Calculated properties

According to HSE06 ΔSCF on r²SCAN+rVV10 geometries, a Cl atom (bonded to Hf of the surface) of intact adsorbed SOCl2 on monoclinic HfO2(-111) hydroxylated to 2.3 bridged and 2.3 terminal OH groups/nm² (coverage 0.76 × 10¹⁴ cm⁻²) (remark: its lab check passed, but had no case like this; partly dissociated, with a bond stretched by over 18%; at best metastable, as a reacted form is lower) has a Cl 2p3/2 core ionization energy (relative to the vacuum level of the surface with no adsorbate, calibrated using one experimental peak) of 203.15 eV.